Computed values

r²SCAN+rVV10 run on C10H12CuN8O [#2] finished: electrons per atom (filled shells, N 2p) = 3.3, band centre from the valence band top (filled shells, N 2p) = -4.91 eV, electrons per atom (filled shells, H 1s) = 0.6, band centre from the valence band top (filled shells, H 1s) = -6.90 eV
r²SCAN+U run on CaMg14FeO16 [#123] finished: electrons per atom (filled shells, Fe 3d) = 6.2, band centre from the valence band top (filled shells, Fe 3d) = -3.39 eV, electrons per atom (filled shells, O 2p) = 5.5, band centre from the valence band top (filled shells, O 2p) = -3.72 eV
r²SCAN+rVV10 run on C6H14Cl2N2O2Pt [Pc] finished: electrons per atom (filled shells, N 2p) = 3.2, band centre from the valence band top (filled shells, N 2p) = -6.48 eV, electrons per atom (filled shells, H 1s) = 0.7, band centre from the valence band top (filled shells, H 1s) = -5.66 eV, electrons per atom (filled shells, Pt 5d) = 8.5, band centre from the valence band top (filled shells, Pt 5d) = -1.74 eV
r²SCAN+U run on Li4Mn3Ti3Sn2O16 [#8] finished: electrons per atom (filled shells, Sn 5p) = 0.9, band centre from the valence band top (filled shells, Sn 5p) = -5.85 eV, electrons per atom (filled shells, O 2p) = 5.1, band centre from the valence band top (filled shells, O 2p) = -4.40 eV
r2SCAN run on La2MgP2 [#127] finished: electrons per atom (filled shells, La 5d) = 2.2, electrons per atom (filled shells, La 4f) = 0.2, band centre from the Fermi level (filled shells, La 4f) = -1.99 eV, electrons per atom (filled shells, P 3p) = 3.9, band centre from the Fermi level (filled shells, P 3p) = -2.68 eV
r2SCAN run on La3Ni2Ru [#123] finished: electrons per atom (filled shells, La 5d) = 2.3, band centre from the Fermi level (filled shells, La 5d) = -2.26 eV, electrons per atom (filled shells, La 4f) = 0.2, band centre from the Fermi level (filled shells, La 4f) = -1.60 eV, electrons per atom (filled shells, Ni 3d) = 8.9, band centre from the Fermi level (filled shells, Ni 3d) = -1.68 eV
r2SCAN run on Sc10Ge3Te3 [#189] finished: electrons per atom (filled shells, Te 5s) = 1.6, band centre from the Fermi level (filled shells, Te 5s) = -13.22 eV, electrons per atom (filled shells, Te 5p) = 4.4, band centre from the Fermi level (filled shells, Te 5p) = -5.01 eV
r²SCAN+rVV10 run on Sr2MnNpSe5 [#36] finished: electrons per atom (filled shells, Mn 3d) = 5.3, band centre from the valence band top (filled shells, Mn 3d) = -3.05 eV, electrons per atom (filled shells, Np 6d) = 2.3, electrons per atom (filled shells, Np 5f) = 4.0, band centre from the valence band top (filled shells, Np 5f) = -1.28 eV, electrons per atom (filled shells, Se 4p) = 4.9
r2SCAN run on MgCu2-type LuAl2 finished: electrons per atom (filled shells, Lu 5d) = 2.3, band centre from the Fermi level (filled shells, Lu 5d) = -2.03 eV, electrons per atom (filled shells, Lu 4f) = 14, band centre from the Fermi level (filled shells, Lu 4f) = -4.76 eV, electrons per atom (filled shells, Al 3p) = 2.2, band centre from the Fermi level (filled shells, Al 3p) = -3.36 eV
r2SCAN run on SrPd3AgIn [#187] finished: electrons per atom (filled shells, Pd 4d) = 9.5, band centre from the Fermi level (filled shells, Pd 4d) = -2.60 eV, electrons per atom (filled shells, Ag 4d) = 9.8, band centre from the Fermi level (filled shells, Ag 4d) = -4.89 eV, electrons per atom (filled shells, In 5s) = 1.3, band centre from the Fermi level (filled shells, In 5s) = -5.91 eV
r²SCAN+rVV10 run on LiInPaSe3 [#11] finished: electrons per atom (filled shells, In 5s) = 1.9, band centre from the valence band top (filled shells, In 5s) = -3.63 eV, electrons per atom (filled shells, In 5p) = 0.9, electrons per atom (filled shells, Pa 6d) = 2.4, electrons per atom (filled shells, Pa 5f) = 1.8, band centre from the valence band top (filled shells, Pa 5f) = -0.98 eV
r²SCAN+rVV10 run on Y3InO [#1] finished: electrons per atom (filled shells, Y 4d) = 1.8, band centre from the Fermi level (filled shells, Y 4d) = -1.99 eV, electrons per atom (filled shells, In 5s) = 1.2, band centre from the Fermi level (filled shells, In 5s) = -5.75 eV, electrons per atom (filled shells, In 5p) = 2.6, band centre from the Fermi level (filled shells, In 5p) = -1.76 eV
r2SCAN run on Sc2Hf2Al [#63] finished: electrons per atom (filled shells, Sc 3d) = 1.9, band centre from the Fermi level (filled shells, Sc 3d) = -1.05 eV, electrons per atom (filled shells, Hf 5d) = 3.1, band centre from the Fermi level (filled shells, Hf 5d) = -1.64 eV, electrons per atom (filled shells, Al 3p) = 2.5, band centre from the Fermi level (filled shells, Al 3p) = -2.40 eV
r²SCAN+U+rVV10 run on MnHBr4 [#2] finished: electrons per atom (filled shells, Mn 3d) = 5.2, band centre from the valence band top (filled shells, Mn 3d) = -3.79 eV, electrons per atom (filled shells, H 1s) = 0.6, band centre from the valence band top (filled shells, H 1s) = -5.15 eV, electrons per atom (filled shells, Br 4p) = 5.4, band centre from the valence band top (filled shells, Br 4p) = -1.89 eV
r2SCAN run on Mn2Rh5SiB2 [P4/mbm] finished: electrons per atom (filled shells, B 2p) = 2.4, band centre from the Fermi level (filled shells, B 2p) = -5.07 eV
r2SCAN run on Mg6Ag10Ga [#162] finished: electrons per atom (filled shells, Ag 4d) = 9.9, band centre from the Fermi level (filled shells, Ag 4d) = -5.13 eV, electrons per atom (filled shells, Ga 4s) = 1.7, band centre from the Fermi level (filled shells, Ga 4s) = -5.91 eV, electrons per atom (filled shells, Ga 4p) = 3.2, band centre from the Fermi level (filled shells, Ga 4p) = -2.36 eV